According to HSE06, Zn₃CdSe₄O₁₂ (P1̄, no. 2) (remark: doubtful: it includes the strain energy of another functional's geometry) has an energy of mixing ΔE_mix (reference states: CdSeO₃ and ZnSeO₃, both in space group Pnma) of 4.654 meV/atom.